DFT results

At the r2SCAN on r2SCAN+rVV10 geometries level, a surface Hf atom (bonded to 6 O, and to Cl of the adsorbate; 1.4 Å below the adsorbate-free surface's top heavy atom; one of 4 alike) beside intact adsorbed ZrCl4 on pristine (-111) facet of m-HfO2 (adsorbate coverage of 0.76 per nm²) (remark: partly dissociated, with a bond stretched by over 18%) shows a Bader charge on Hf in the ground state of 2.62 e, a Hf Bader charge (core-hole state, incl. hole charge) of 2.75 e and a CLS_max − CLS_min for Hf 4f7/2 over like atoms (initial state) of 0.30 eV.